DFT results

amorphous phase of InGaZnO4 (270 K/ps quench), In atom (bonded to 6 O; 3.53 Å from the defect) at interstitial H (charge -1; as H on metal; nearest metals Ga at 1.6 Å, Ga at 2.2 Å, In at 2.2 Å, Ga at 2.8 Å and Zn at 3.0 Å)
functional: r2SCAN
remark: such values missed their lab check, which had only other elements; a learned potential made the glass; usually not the lowest form at this charge
¹¹⁵In quadrupolar coupling constant C_Q: 229 MHz
ηQ: 0.67